{"compound": "rock-salt PbSe", "space_group": "Fm-3m", "system": "-3.6% [111] uniaxial strain, lateral dimensions fixed", "method": "rSCAN", "strain energy [meV per atom]": 9.370, "applied uniaxial stress (σ > 0 for tension) [GPa]": -2.849}
{"compound": "Al2 Ir1 Pt1", "space_group": "P4/mmm", "method": "optPBE-vdW", "softest optical mode frequency at q = 0 (negative if unstable) [cm-1]": 37.36}
{"compound": "hexagonal BaBr₂", "space_group": "P-62m", "system": "+3% uniaxial deformation along [1-100]", "method": "PET-OMat-S+D3(BJ) (machine-learned potential)", "strain energy [meV per atom]": 2.683, "applied uniaxial stress (σ > 0 for tension) [GPa]": 0.851}
{"compound": "F4 O2 Rb2 Te1", "space_group": "I4/m", "system": "-2.4% uniaxial deformation along [001]", "method": "PBEsol", "volume per atom [Å3/atom]": 19}
{"compound": "Hf1 Mg1 Pt1 Zn1", "space_group": "F-43m", "method": "PBEsol", "volume per atom [Å3/atom]": 17}
{"compound": "Lu1 Na1 O2", "space_group": "P6₃/mmc", "system": "external pressure of 6 GPa", "method": "SCAN", "calculated minimum direct band gap [eV]": 4.428}
{"compound": "Mg6NiPtPd4", "space_group": "I4/mmm", "method": "LDA", "D(E) averaged from about 0.4 eV below to about 0.4 eV above EF [states/eV per atom]": 0.314}
{"compound": "Al6 As3 P2 Sb1", "space_group": "P-4m2", "method": "r²SCAN", "remark": "without LO-TO splitting", "maximum zone-center phonon frequency (no LO-TO splitting) [cm-1]": 443}